HSE06 run on c-silicon, Ga-Zn pair (GaSi–ZnSi), charge 0, spin 1/2, about Cs symmetry, nucleus: Si with 4 Si at 2.36 to 2.37 Å, 3.82 Å from the atom with the most spin, mean of 2 alike (remark: probably depends on the cell's size; the isotropic part lacks core polarization) finished: isotropic ²⁹Si hyperfine coupling a = -5.50 MHz, axial ²⁹Si hyperfine coupling b (A∥ = a + 2b) = -3.01 MHz